Computed values

Q: What does rev-vdW-DF2 give for SiH3 on N(CH3)2-covered C54 TiSi2(111) (Si-terminated, initially 3.7 N(CH3)2/nm²) (lateral cell area: 1.36 nm²)?
A: The net Bader charge of the adsorbate is -0.36 e, the ΔWF on adsorption is 0.13 eV and the top harmonic vibrational frequency of the adsorbed species is 2104 cm-1.

Task: estimate the r2SCAN+rVV10 result for CF adsorbed on bare α-Al2O3(0001) (coverage 0.73 per nm², intact) (remark: at best metastable, as a reacted form is lower in r2SCAN+rVV10).
Answer: net Bader charge of the adsorbate -0.26 e, change in vacuum level on adsorption 0.17 eV and absolute value of the Hirshfeld magnetic moment on the adsorbate 0.77 Bohr magnetons

Q: What does r2SCAN+rVV10 give for SiH2(NHtBu)2 adsorbed on Si(111), with one H on each top Si atom (molecular adsorption, coverage 0.65 nm⁻²)?
A: The net Bader charge of the adsorbate is 0.00 e and the change in vacuum level on adsorption is -0.26 eV.

Q: What does r2SCAN+rVV10 give for HNEt2 adsorbed on Ru(0001), with a quarter layer of O in hcp hollows (2×2) (coverage 0.99 per nm², intact)?
A: The net Bader charge of the adsorbate is 0.15 e and the adsorbate-induced work-function shift, Δφ is -1.13 eV.

Task: estimate the r2SCAN+rVV10 result for Ta(NMe2)5 adsorbed on bare W(110) (molecular adsorption, coverage 0.88 nm⁻²) (remark: partly dissociated, with a bond stretched by over 18%; at best metastable, as a reacted form is lower in r2SCAN+rVV10).
Answer: net Bader charge of the adsorbate -0.89 e and adsorbate-induced work-function shift, Δφ -1.89 eV

Q: What does r2SCAN+rVV10 give for GeH4 adsorbed on a bare AlN(10-10) slab (molecular adsorption, coverage 1.08 nm⁻²) (remark: at best metastable, as a reacted form is lower in r2SCAN+rVV10)?
A: The net Bader charge of the adsorbate is -0.04 e and the change in vacuum level on adsorption is -0.46 eV.

Q: What does r2SCAN+rVV10 give for MgCp2 adsorbed on bare amorphous InGaZnO4 (coverage 0.86 per nm², intact) (remark: partly dissociated, with a bond stretched by over 18%; one small patch, and a learned potential made the glass; at best metastable, as a reacted form is lower in r2SCAN+rVV10)?
A: The net Bader charge of the adsorbate is 0.50 e and the change in vacuum level on adsorption is -0.55 eV.

Task: estimate the rev-vdW-DF2 result for Ir(cyclo[CCH2CH2CHCHCH2CH2CH])Cp adsorbed on Ir(111).
Answer: net Bader charge of the adsorbate 0.03 e, work function change upon adsorption at one adsorbate per 1.61 nm² -1.32 eV and top harmonic vibrational frequency of the adsorbed species 3069 cm-1